First-principles data

According to HSE06 ΔSCF on r²SCAN+rVV10 geometries, a surface Hf atom (bonded to 6 O, and to Br of the adsorbate; 1.3 Å below the adsorbate-free surface's top heavy atom; one of 4 alike) beside reacted SiBr4 (split into Br3Si (on Hf and O) and Br (on Hf)) on bare (-111) surface of monoclinic HfO2 (surface concentration Γ = 0.76 nm⁻²) (remark: its lab check passed, but had no case like this; its calibration, in a metal, may not carry over; other products may be lower; less sure for a transition metal in a compound) has a Hf 4f7/2 binding energy (referenced to the vacuum level of the adsorbate-free surface, calibrated to one measured line) of 21.55 eV. According to r²SCAN ΔSCF on r²SCAN+rVV10 geometries, a Hf atom (in a molecule with no bond to the surface; bonded to 4 O) of intact adsorbed Hf(OMe)4 on TMS-functionalized α-cristobalite SiO2(101) with 2.4 O-TMS and 2.4 OH per nm² (surface concentration Γ = 0.61 nm⁻²) (remark: its lab check passed, but had no case like this; one of several forms of this termination; its calibration, in a metal, may not carry over; less sure for a transition metal in a compound) has a Hf 4f7/2 binding energy (referenced to the vacuum level of the adsorbate-free surface, calibrated to one measured line) of 21.16 eV. According to PBEsol ΔSCF on r²SCAN+rVV10 geometries, a Hf atom (bonded to 3 N and 5 C, and to Ge of the surface) of intact adsorbed HfCp(NMe2)3 on clean Ge(100)-p(2×2) surface with asymmetric dimers (surface concentration Γ = 0.78 nm⁻²) (remark: its lab check passed, but had no case like this; partly dissociated, with a bond stretched by over 18%; its calibration, in a metal, may not carry over; less sure, as electrons probably drifted into a level that the hole pulls down; less sure for a transition metal in a compound) has a Hf 4f7/2 binding energy (referenced to the vacuum level of the adsorbate-free surface, calibrated to one measured line) of 20.91 eV. At the r²SCAN ΔSCF on r²SCAN+rVV10 geometries level, a Hf atom (bonded to 3 N and 5 C) of intact adsorbed HfCp(NMe2)3 on bare (100)-oriented copper surface (surface concentration Γ = 0.99 nm⁻²) (remark: its lab check passed, but had no case like this; its calibration, in a metal, may not carry over; less sure for a transition metal in a compound) shows a Hf 4f7/2 binding energy (referenced to the Fermi level, calibrated to one measured line) of 16.38 eV. According to PBEsol ΔSCF on r²SCAN+rVV10 geometries, a Hf atom (bonded to O and 11 C, and to O of the surface) of intact adsorbed Hf(MeCp)2Me(OMe) on hydroxylated (-111) face of monoclinic-phase ZrO2 bearing 4.5 bridging OH groups per square nanometer (surface concentration Γ = 0.75 nm⁻²) (remark: its lab check passed, but had no case like this; its calibration, in a metal, may not carry over; less sure for a transition metal in a compound) has a Hf 4f7/2 binding energy (referenced to the vacuum level of the adsorbate-free surface, calibrated to one measured line) of 20.54 eV.